First-principles data

Calculations on Ir₄P₄Te₃S [R3, #146] with DFT (PBEsol) yield a volume of 17.5 Å³ per atom.